Computed values

With r²SCAN+rVV10, we obtain for H on Se's site in wurtzite CdSe [P63mc] a nearest-neighbor H-Cd distance (charge state +1) of 1.91 Å and a distance of the H atom from the lattice site, charge +1 of 0.83 Å.